Simulation summary

formula; symmetry; method; result
hexagonal Cs6K3AlSb4; P63/mmc; r2SCAN+rVV10; "phonon free energy at 50 K 13 meV atom⁻¹; phonon free energy at 100 K 2 meV atom⁻¹; phonon free energy at 200 K -35 meV atom⁻¹; phonon free energy at 298 K -84 meV atom⁻¹; phonon free energy at 600 K -278 meV atom⁻¹; phonon free energy at 1000 K -596 meV atom⁻¹"
monoclinic CrVS3; P21/m; r2SCAN and PBEsol+U; "ion-clamped dielectric constant 14.7; ε_ionic 2.25; refractive index 3.84; birefringence δ 0.956; sub-gap reflectivity R 0.344; clamped-ion polarisability 17.1 Å³ per formula unit"